At the transition-state theory on HSE06-D3(BJ)//r2SCAN+rVV10 (no better than guessing on published processes) level, the initial uptake of MoCl5 after the inhibitor acetylacetone (enol) (100 Pa; a full layer wherever it stays) on wurtzite CoO(0001) with 5.7 bridging OH per nm² (a model of cobalt's native oxide) versus amorphous SiO2 with 4.1 OH per nm² (precursor at 10 Pa) (remark: r2SCAN+rVV10 missed its lab check on sticking probabilities; first steps on ideal surfaces, not a film's selectivity; one patch of a glass that a learned potential made; the slab has a lower form; this approach missed its lab check on selectivity; uptake on SiO2 may be too low; uptake on oxidised Co may be too high) shows a log₁₀ of the uptake-rate ratio of oxidized Co to SiO2 at 250 °C of 0.3, a log₁₀ of the uptake-rate ratio of oxidized Co to SiO2 at 400 °C of 1.1 and a log₁₀ of the uptake-rate ratio of oxidized Co to SiO2 at 550 °C of 1.6.